crystal, functional, Hirshfeld charge of Sn in the first product [e], length of the new silicon–chlorine bond in the second reaction product [Å], MBO of the newly formed Si–Cl bond in product 2, Hirshfeld charge of the silicon atom in the second product [e]
"SnCl₂ + SiCl₃ → SnCl + SiCl₄ (abstraction, gas phase)", ωB97X-D3(BJ), 0.26, 2.02, 1.25, 0.34